First-principles data

According to PBEsol, chromium monoboride (Cmcm) (+0.75% shear deformation between [001] and [010]) has a density of states within about 0.2 eV of the Fermi level of 0.664 states/eV per atom, a mean Fermi velocity of 3.426 10⁵ m/s, an energy relative to the unstrained cell of 0.340 meV/atom and a shear stress of 1.790 GPa. According to r2SCAN+SOC, HfZrZnGa (I-4m2) has a density of states within about 0.2 eV of the Fermi level of 0.659 states/eV per atom and a mean Fermi velocity of 3.838 10⁵ m/s. At the PBEsol level, IrNiCu (I4mm) shows a density of states within about 0.2 eV of the Fermi level of 1.306 states/eV per atom and a mean Fermi velocity of 2.593 10⁵ m/s. At the PBEsol level, theta-tantalum(III) nitride (P-6m2) (+1.5% biaxial (10-10) strain at constant perpendicular cell length) shows a density of states within about 0.2 eV of the Fermi level of 0.033 states/eV per atom, an energy relative to the unstrained cell of 13.16 meV/atom and a mean in-plane stress, positive in tension of 12.83 GPa. At the LAK level, HfAs (R3m) shows a density of states within about 0.2 eV of the Fermi level of 0.178 states/eV per atom. According to AM05, Ba2N2H (C2/c) has a density of states within about 0.2 eV of the Fermi level of 0.409 states/eV per atom. At the LDA level, PtZn2Al (P6_3/mmc) shows a density of states within about 0.2 eV of the Fermi level of 0.218 states/eV per atom. At the optB86b-vdW level, WMn2 (Fd-3m) shows a density of states within about 0.2 eV of the Fermi level of 1.217 states/eV per atom. According to AM05, Sn2Hg3Se2Te3 (R3m) has a density of states within about 0.2 eV of the Fermi level of 0.329 states/eV per atom. According to HSE06, NbSiP (P4/nmm) has a density of states within about 0.2 eV of the Fermi level of 0.174 states/eV per atom. According to PBEsol, Ca3CuSn2 (P4/mmm) has a density of states within about 0.2 eV of the Fermi level of 0.468 states/eV per atom, a shear modulus (Hill average) of 24.06 GPa, a Young's modulus (Hill average) of 60.93 GPa, an elastic constant C11 of 64.76 GPa, an elastic constant C12 of 31.80 GPa and an elastic constant C13 of 29.97 GPa. According to PBEsol, Fe4HfSi3 (P4/mmm) (biaxial ε_∥ = -1%, (001) plane) (remark: doubtful: the average over energy may be far from the value at the Fermi level itself, and can even change the other way) has a density of states within about 0.2 eV of the Fermi level of 0.340 states/eV per atom. At the PBEsol level, VO (P4/nmm) (+1.5% shear strain between [100] and [001]) shows a density of states within about 0.2 eV of the Fermi level of 0.717 states/eV per atom, a mean Fermi velocity of 3.533 10⁵ m/s, an energy relative to the unstrained cell of 0.100 meV/atom and a shear stress of 0.282 GPa. At the r2SCAN+D4 level, InAl2PBi2 (P3m1) (on the lattice of InAl2PSb2) shows a density of states within about 0.2 eV of the Fermi level of 0.084 states/eV per atom. According to PBEsol, BaAl2Si2 (I4/mmm) has a density of states within about 0.2 eV of the Fermi level of 0.236 states/eV per atom, a Drude plasma energy (mean over directions) of 4.320 eV, a Drude plasma energy (in the basal plane) of 4.234 eV, a Drude plasma energy (along c) of 4.487 eV, a resistivity times mean free path, ρλ (mean over directions) of 21.95 10⁻¹⁶ Ω m² and a resistivity times mean free path, ρλ (in the basal plane) of 23.30 10⁻¹⁶ Ω m². According to r²SCAN, VMo2S5Se (P3m1) has a density of states within about 0.2 eV of the Fermi level of 0.133 states/eV per atom, a spin polarisation near the Fermi level of -62.35 % and a largest spin moment on one atom of 0.944 μB.